Simulation summary

With BEEF-vdW, we obtain for the (110) facet of MnCu2Ga (#225) (6.2 Å thick) a density of states N(E) averaged over approximately EF ± 0.2 eV of 0.437 states/eV per atom and a maximum local spin moment of 3.800 μ_B.
With PET-OMat-S (machine-learned potential), we obtain for Sc6Ru5Sn (#71) a ΔHf of -0.57 eV atom⁻¹.